Task: estimate the r²SCAN+rVV10 result for the reaction NH2(g) + H* → NH3(g) (abstraction by a radical) at a surface Si atom on 4H-SiC(0001) covered by adsorbed hydrogen (0.98 nm² cell) (remark: its k-points omit Γ, so the gap may be too wide).
Answer: lowest unoccupied eigenvalue of the final-state slab (E$_{vac}$ = 0, any gas-phase product removed) -3.58 eV

Q: What does HSE06-D3(BJ)//r²SCAN+rVV10 give for the reaction NH2* + aniline → NHPh* + NH3 (surface group's replacement) on 2×1-reconstructed silicon (100) surface with each dimer capped by one NH$_2$ and one H, every NH$_2$ at the same end along the row (1.18 nm² cell) (remark: its k-points omit Γ, so the gap may be too wide)?
A: The lowest unoccupied eigenvalue of the final-state slab (E$_{vac}$ = 0, any gas-phase product removed) is -2.90 eV.

Task: estimate the r²SCAN+rVV10 result for the etch step (*Ge)(*GeH)(*Si)Si(OH) + H2O(g) + H2O(g) → (*Ge)(*Si)Si(OH)2 + *GeH2 + H2O(g) (H2O breaking the Si-Ge dimer bond, with a second H2O as the proton's relay) on (OH + H)/Si$_{0.5}$Ge$_{0.5}$(100) (one Si–OH and one Ge–H per dimer, alternate sides of the row) (at the Si that starts bonded to O at 1.66, Si at 2.36, Ge at 2.40 and Ge at 2.46 Å, whose 2.46 Å bond breaks, 1.22 nm² cell) (remark: its k-points omit Γ, so the gap may be too wide; one random arrangement of the alloy).
Answer: lowest unoccupied eigenvalue of the reacted slab, referenced to the vacuum level, with no gas-phase products present -3.23 eV

Task: estimate the r²SCAN+rVV10 result for the etch step (*Ge)(*GeH)2GeH + HF(g) + HF(g) → (*Ge)(*GeH)2GeF + HF(g) + H2(g) (HF replacing H, with a second HF as the proton's relay) on Ge(110), with one H on each top Ge atom (1.36 nm² cell) (remark: its k-points omit Γ, so the gap may be too wide).
Answer: lowest unoccupied eigenvalue of the reacted slab, referenced to the vacuum level, with no gas-phase products present -3.05 eV

Task: estimate the HSE06-D3(BJ)//r²SCAN+rVV10 result for the reaction N-H* + InMe3 → N-InMe2* + CH4 (first ligand exchange) on α-cristobalite SiO2(101) with 4.9 NH2 per nm² (1.63 nm² cell) (remark: the surface is metastable, as it has a lower form).
Answer: lowest unoccupied eigenvalue of the final-state slab (E$_{vac}$ = 0, any gas-phase product removed) -0.97 eV

Q: What does HSE06-D3(BJ)//r²SCAN+rVV10 give for the reaction N-SiH2I* + NH2 → N-SiHI* + NH3 (hydrogen abstraction by a radical; following N-H* + SiH2I2 → N-SiH2I* + HI; the grafted Si is bonded to one NH of the surface) on β-Si$_3$N$_4$(0001) slab with 6.0 NH$_2$ and 6.0 NH surface sites per nm² (1.50 nm² cell)?
A: The lowest unoccupied eigenvalue of the final-state slab (E$_{vac}$ = 0, any gas-phase product removed) is -2.91 eV.

Q: What does HSE06-D3(BJ)//r²SCAN+rVV10 give for the reaction N-AlMe(OiPr)* + N → N-Al(OiPr)(CH2)* + NH (hydrogen abstraction by a radical; following N-H* + AlMe2(OiPr) → N-AlMe(OiPr)* + CH4; the grafted Al is bonded to one N and one NH2 of the surface) on AlN (10$\bar{1}$0) facet with one Al–NH$_2$ bond per top Al and one N–H bond per top N (0.93 nm² cell)?
A: The lowest unoccupied eigenvalue of the final-state slab (E$_{vac}$ = 0, any gas-phase product removed) is -2.20 eV.